Simulation summary

1. bare CoSi2(111) slab with a Si-Co-Si top trilayer, reaction [C4H9S]* + MoCl5 → Cl* + [C4H9S]MoCl4 at a full inhibitor layer of butanethiol (bound by BuSH → C4H9S* + H*; 3.6 per nm²), supercell area of 1.10 nm²: r2SCAN+rVV10 Mo–S distance of the forming or breaking bond in the activated complex 2.60 Å, Mo–Cl distance of the forming or breaking bond in the activated complex 3.37 Å, Cl–Si distance of the forming or breaking bond in the activated complex 3.28 Å